Simulation summary

Crystal	Case	Method	Remark	Ionization potential [eV]
GeSb2Se2Te2	nanosheet	PBE	doubtful	5.15
thortveitite-type In2Si2O7	(110) face, 10.5 Å thick film	PBE+D3	-	7.11